Calculated properties

[PBE0-D3(BJ)//ωB97X-D3(BJ)] dissociative electron attachment to gas-phase SiBr₂ yielding SiBr⁻ + Br (remark: not checked against measurements): thermochemical reaction threshold ΔE(0 K) = 2.27 eV